the (0001) hexagonal CsRbSc2O4 surface (#187) was studied in r2SCAN+rVV10, where its valence band maximum below the vacuum level equals 2.01 eV.
Within DFT (r2SCAN), the (110) orthorhombic SmScSeS2 surface (#33) (remark: 4f levels left out) is found to have a valence band maximum below the vacuum level of 5.42 eV.
the (11-20) rhombohedral Pt2MoP7F24 surface (#160) was studied in r2SCAN+rVV10, where its valence band maximum below the vacuum level equals 5.86 eV.
Within DFT (r2SCAN), the (100) orthorhombic K2CuAs surface (#63) is found to have a valence band maximum below the vacuum level of 1.59 eV.
the (100) tetragonal CuReO4 surface (#82) was studied in r2SCAN+U+rVV10, where its valence band maximum below the vacuum level equals 7.15 eV.
Within r2SCAN+rVV10, the (010) surface of Ti(CN2)2 (Pbcn) is found to have a valence band maximum below the vacuum level of 6.89 eV.
Within DFT (r2SCAN), the (001) orthorhombic MgSi2O5 surface (#60) is found to have a valence band maximum below the vacuum level of 6.14 eV.
Within DFT (r2SCAN), the (001) tetragonal LiMgOF surface (#129) is found to have a valence band maximum below the vacuum level of 5.36 eV.
the (100) orthorhombic Ca9As2S6 surface (#62) was studied in DFT (r2SCAN), where its valence band maximum below the vacuum level equals 2.71 eV.
Within r2SCAN+rVV10, the (100) monoclinic Ag3Al5S9 surface (#4) is found to have a valence band maximum below the vacuum level of 6.21 eV.
Within DFT (r2SCAN), the (10-14) rhombohedral Sr2TeSe surface (#166) is found to have a valence band maximum below the vacuum level of 4.57 eV.
Within DFT (r2SCAN), the (011) orthorhombic PrBO3 surface (#62) (remark: 4f levels left out) is found to have a valence band maximum below the vacuum level of 5.65 eV.
the (110) monoclinic Pb2P2S6 surface (#14) was studied in DFT (r2SCAN), where its valence band maximum below the vacuum level equals 6.13 eV.
The (110) surface of AlN (F-43m) was studied in DFT (r2SCAN), where its valence band maximum below the vacuum level equals 5.81 eV. In experiments on AlN (P63mc), the ionisation energy is 9.5 eV (air-exposed epitaxial film, unchanged after sputter and anneal, synchrotron ARUPS).
Within r2SCAN+rVV10, the (201) facet of orthorhombic Ag2CdO(CO3) (#51) is found to have a valence band maximum below the vacuum level of 5.61 eV.
the (1-22) triclinic Y6Mg3O2N2H2Se6 surface (#2) was studied in DFT (r2SCAN), where its valence band maximum below the vacuum level equals 5.10 eV.
the (011) orthorhombic BaGa2Se4 surface (#66) was studied in DFT (r2SCAN), where its valence band maximum below the vacuum level equals 6.12 eV.
the (001) orthorhombic SrNiO2 surface (#19) (spin-unpolarized) was studied in DFT (r2SCAN), where its valence band maximum below the vacuum level equals 2.28 eV.
The (0001) surface of LaTi6N9 (P-31m) was studied in DFT (r2SCAN), where its valence band maximum below the vacuum level equals 2.38 eV.
The (103) surface of BaMn2Sb2 (I4/mmm) was studied in r2SCAN+rVV10, where its valence band maximum below the vacuum level equals 3.96 eV.
Within DFT (r2SCAN), the (0001) trigonal ScH2I surface (#164) is found to have a valence band maximum below the vacuum level of 4.29 eV.
Within DFT (r2SCAN), the (010) surface of Ba6La2Al3IrO15 (Cmc21) is found to have a valence band maximum below the vacuum level of 1.19 eV.
Within DFT (r2SCAN), the (100) facet of anhydrite (CaSO4) (#63) is found to have a valence band maximum below the vacuum level of 7.75 eV.
Within r2SCAN+U, the (100) monoclinic Hg4Ti6Ta4O25 surface (#5) is found to have a valence band maximum below the vacuum level of 6.28 eV.
Within r2SCAN+rVV10, the (0001) surface of Ba2MgCl6 (P-3) is found to have a valence band maximum below the vacuum level of 7.05 eV.
Within DFT (r2SCAN), the (100) cubic CaCdO2 surface (#227) is found to have a valence band maximum below the vacuum level of 4.63 eV.
Within DFT (r2SCAN), the (001) surface of SiAs2 (Pnma) is found to have a valence band maximum below the vacuum level of 5.52 eV.
Within DFT (r2SCAN), the (111) orthorhombic La2Al4O9 surface (#55) is found to have a valence band maximum below the vacuum level of 5.79 eV.
the (010) orthorhombic IrAsSe surface (#29) was studied in r2SCAN+rVV10, where its valence band maximum below the vacuum level equals 5.55 eV.
Within DFT (r2SCAN), the (110) tetragonal Li3Zn4NbS8 surface (#81) is found to have a valence band maximum below the vacuum level of 5.83 eV.
The (201) surface of SnMoO4 (P213) was studied in DFT (r2SCAN), where its valence band maximum below the vacuum level equals 6.54 eV.
the (10-14) rhombohedral NaInTe2 surface (#166) was studied in r2SCAN+rVV10, where its valence band maximum below the vacuum level equals 5.06 eV.